r2SCANh run on Ta2CdO6 (Pmn21, no. 31) finished: net magnetic moment μ = 0.00 μB/atom
r2SCAN+U run on TiTaO4 (Pc) finished: net magnetic moment μ = 0.00 μB/atom